DFT results

CaPt3CuB in P6/mmm was studied in SevenNet-0 (machine-learned potential), where its volume per atom equals 16.1 Å³ per atom.